Simulation summary

We ran r²SCAN on tetragonal MgSnTm (#139) and found that its field gradient Vzz (Mg) is 0.49 ×10²¹ V/m², its field gradient's asymmetry (Mg) is 0.05, its quadrupole coupling size (Mg) is 2.34 MHz, its highest NQR line (Mg) is 0.701 MHz, its field gradient Vzz (Sn) is 6.48 ×10²¹ V/m² and its field gradient's asymmetry (Sn) is 0.00. We ran r²SCAN on hexagonal NbV2 (#194) and found that its field gradient Vzz (Nb) is 3.08 ×10²¹ V/m², its field gradient's asymmetry (Nb) is 0.00, its quadrupole coupling size (Nb) is 23.8 MHz and its highest NQR line (Nb) is 3.97 MHz.